Task: estimate the DFT (r2SCAN) result for Ba2SrGe2 (space group Pnma).
Answer: atomic volume 33 Å^3/atom

Q: What does DFT (r2SCAN) give for Y2BO3N (space group P3m1)?
A: The D_calc is 4.25 g cm⁻³, the E_hull (compound itself excluded from the hull) is 203 meV/atom and the crystal binding energy relative to isolated atoms is 6.92 eV per atom.

Q: What does r2SCAN+D4 give for Nb2O3I4 (20-1) (space group C2/c)?
A: The E_surf is 0.2 J/m².

Q: What does DFT (r2SCAN) give for Y2IrO5 (space group P2_12_12_1)?
A: The formation energy is -2.7 eV per atom.

Q: What does DFT (r2SCAN) give for NaCu2O4 (space group I4_1/a)?
A: The atomic volume is 11 Å^3/atom.

Q: What does DFT (r2SCAN) give for Al3B7O12N2 (space group P3m1)?
A: The electronic contribution to the dielectric constant from r2SCAN is 2.99.

Task: estimate the DFT (r2SCAN) result for calcium dicarbide (space group P4_2/mnm).
Answer: D_calc 2.06 g cm⁻³, E_hull (compound itself excluded from the hull) 139 meV/atom and crystal binding energy relative to isolated atoms 5.86 eV per atom
Measurements on CaC2 (triclinic) find a density of 2.2 g/cm³ (pycnometric).

Task: estimate the DFT (r2SCAN) result for Fe5PdSb4 (001) (space group Cm).
Answer: E_surf 0.5 J/m²